First-principles data

| crystal | symmetry | theory | remark | result |
|---|---|---|---|---|
| Cd2InPN4 | Pmn21 | DFT (LDA) | doubtful: it includes the strain energy of another functional's geometry | heat of formation -0.34 eV/atom |
| YNi4Sn | Cmmm | rVV10 | - | heat of formation -0.37 eV/atom |
| Ni2Cu3 | R-3m | EAM (force field) | - | V/N 11.4 Å³/atom |
| Ga2AlN2As | P3m1 | DFT-PBEsol | without LO-TO splitting | ω_max(Γ) 682 cm^-1 |